DFT results

* KLiBe2As2 in P6_3/mmc: r2SCAN net magnetic moment μ 0.00 μB/atom
* ScZn2Sn in P4/mmm: r2SCAN net magnetic moment μ 0.00 μB/atom
* NaScS2 in R-3m: HSE06 net magnetic moment μ 0.00 μB/atom
* LiTlSe2 in P-3m1: r2SCAN+rVV10 net magnetic moment μ 0.00 μB/atom